4H-SiC:Ga (P63mc, 1.56% of C sites, [Ga] = 7.6×10²⁰ cm⁻³), periodic array of neutral dopants, site beside 4 Si (hexagonal), at the undoped r2SCAN lattice, site symmetry 3m, no spin-orbit coupling
functional: HSE06 on r²SCAN geometries
remark: not checked against measurements; another form is close in energy, and other methods may prefer it
computed mean energy of the third-lowest minority-spin impurity band in the gap (above the valence band edge): 1.66 eV
computed bottom of the third-lowest minority-spin impurity band in the gap (above the valence band edge): 1.63 eV
computed top of the third-lowest minority-spin impurity band in the gap (above the valence band edge): 1.76 eV
filling of the third-lowest minority-spin impurity band in the gap: 25 %
share on Ga of the third-lowest minority-spin impurity band in the gap: 30 %
share on Ga's neighbors of the third-lowest minority-spin impurity band in the gap: 25 %